Simulation summary

4H-CSi, nearest-neighbor Sc_{Si}–V_{C} pair, 4H structure, charge state +1, at the carbon site coordinated by 4 Si at 1.88 to 1.90 Å and the silicon site coordinated by 4 C at 1.88 to 1.89 Å by r²SCAN (remark: such values missed their lab check; the frozen core may make Si's shifts 10 to 20% too large) → initial-state Si 2p binding-energy shift from the perfect crystal (mean over 3 atoms 2.4 Å from the defect's centre) 0.99 eV, initial-state Si 2p binding-energy shift from the perfect crystal (mean over 2 atoms 3.3 Å from the defect's centre) 0.22 eV